Within r2SCAN with HSE06 band edges, a Fe interstitial in zinc-blende ZnSe (space group F-43m) (optimal growth conditions for doping, Fe at 0 eV on a chemical-potential scale where the pure element is 0) (remark: a lower state may be missing; an unsure finite-size correction; not checked against measurements) is found to have a defect formation energy of the +3 charge state for EF at the valence band edge of 0.10 eV.
Within transition-state theory on rev-vdW-DF2//r2SCAN+rVV10, the reaction [CHO2]* + Hf(NMe2)4 → NMe2* + [CHO2]Hf(NMe2)3* (Hf(NMe2)4 = tetrakis(dimethylamido)hafnium) at a full inhibitor layer of HCOOH (bound by HCOOH → CHO2* + ½ H2; 6.7 per nm²) on clean copper (111) surface (1.48 nm² slab cell, gas phase at 10 Pa) (remark: not checked against measurements; a by-product's leaving isn't counted; from a constrained structure, not a true saddle; other bonds change too; the product can fall back, so it assumes a further step that takes 1 s; with estimated vibrations) is found to have a common logarithm of the net per-site reaction rate in s⁻¹ at 150 °C, competition from other reactions ignored of -10.5, a common logarithm of the net per-site reaction rate in s⁻¹ at 250 °C, competition from other reactions ignored of -9.6 and a common logarithm of the net per-site reaction rate in s⁻¹ at 350 °C, competition from other reactions ignored of -8.9.
polar orthorhombic Hf0.5Zr0.5O2 whose cation sites are 6.25% La and 3.12% Ge, with 1.56% of the O sites vacant to compensate (fully relaxed at zero stress, one Zr15Hf14La2GeO63 special quasirandom structure, uniform switching path that exchanges the polar and spacer layers) was studied in r2SCAN+rVV10 (remark: this method missed its lab check; includes an atom's hop to another site; real films switch at far lower fields), where its Ec,int from the path's maximum slope, forward direction equals 18.5 MV/cm and its intrinsic switching field from the maximum slope of the energy path, backward equals 10.3 MV/cm.
Within r2SCAN+rVV10, a C atom (bonded to 3 C) of gaseous toluene (isolated, in vacuum) is found to have a shortest C–C bond of 1.39 angstrom and a largest bond length d(C–C) of 1.50 angstrom.
the formation of the loosely bound complex GaCl2(PH3)⁻ and a free Cl atom by DEA to GaCl3(PH3) in the gas phase was studied in r2SCAN-D4//ωB97X-D3(BJ) (remark: not checked against measurements), where its thermodynamic energy threshold E_thr at 0 K equals 1.73 eV.
Zr on Mo's site in 3R-MoS2 (space group R3m) was studied in DD-RSH-CAM, where its zero-phonon line energy E_ZPL for capture of an electron by the defect with charge -1 equals 0.81 eV, its relaxation energy for electron capture in charge state -1 equals 0.02 eV, its emission peak energy for radiative electron capture in charge state -1 equals 0.79 eV and its emission FWHM at 300 K for electron capture in charge state -1 equals 0.08 eV.
Within ωB97M-V/SMD//B3LYP-D4, the nucleophilic cleavage by F⁻ of the Si–N bond in the Si(NH2)3-NHSiH3 cluster model of Si3N4 in aqueous media (plus 3 explicit H2O, etchant conc. 1 M, proceeding associatively) (remark: this method missed its lab check; ωB97M-V's Si-N barriers are far below those from measured etch rates) is found to have a gas-phase electronic term ΔE‡_gas of the Gibbs energy of activation at 25 °C of 2.6 kJ/mol, a solvation part of ΔG_act (continuum model, T = 25 °C) of 10.2 kJ/mol, a zero-point correction to the Gibbs free energy barrier at 25 °C of 12.7 kJ/mol, a thermal enthalpy contribution to ΔG‡ at 25 °C of -5.4 kJ/mol and a −TΔS contribution to ΔG‡ at 25 °C of 65.3 kJ/mol.
The reaction Cl* + H* → HCl(g) (recombinative desorption) at neighbouring atoms of two dimers in one row (Si-Cl and Si-H) on otherwise clean Si(001)-2×1 (2.36 nm² cell) was studied in r2SCAN+rVV10 (remark: this method missed its lab check on barriers; no saddle was found), where its activation barrier equals 2.80 eV.